Calculated properties

Calculations on the Ti-Co-Al compound TiCo₂Al₅ (I4/mmm) with r2SCAN yield a G-modulus of 99.8 GPa.